Ga3AsSe2 (P3m1) by DD-RSH-CAM with spin-orbit coupling → calculated electronic band gap 1.32 eV